Task: estimate the HSE06@PBE result for a neutral oxygen monovacancy (4-fold site) in cubic indium germanate (cell size N_atoms = 44).
Answer: calculated occupied-unoccupied gap 2.461 eV